Task: estimate the r2SCAN result for a (11-20)-oriented surface of Ca2 I1 P1 [R-3m, rhombohedral] (4.3 Å thick film).
Answer: valence band maximum below the vacuum level 4.05 eV

Task: estimate the PET-OMat-S (machine-learned potential) result for a (1 1 0)-oriented surface of Fe2 Ni1 [I4/mmm, tetragonal] (6.9 Å thick film).
Answer: E_surf 2.48 J/m²

Task: estimate the PBEsol result for the (11-20) surface of CuPt-ordered In2AsSb [R3m] (8.9 Å film).
Answer: electron affinity 4.02 eV

Q: What does PET-OMat-S (machine-learned potential) give for S_B in B2 C2 Y1 [P4/mbm, tetragonal] (1-in-16 replacement)?
A: The substitutional energy is 4.27 eV.

Task: estimate the r2SCAN result for V_Mo× (site 2 of 3) in ordered W0.25Mo0.75S0.25Te1.75 [Pm, monoclinic] (supercell size: 48 atoms).
Answer: electronic density of states near the Fermi level (within about 0.4 eV) 0.336 states/eV per atom

Q: What does PBE give for a (1 0 0)-oriented surface of tetragonal Bi2Pd (6.7 Å thick film)?
A: The work function Φ is 4.18 eV.

Q: What does SevenNet-l3i5 (machine-learned potential) give for C12 Nb2 Si9 Ta1 [P31m, trigonal]?
A: The bulk modulus K is 192 GPa.

Q: What does r2SCAN give for As_Sn (site 1 of 3) in Au2 Cu1 Sn3 [P-3m1, trigonal] (1-in-18 replacement)?
A: The substitutional energy is 0.48 eV.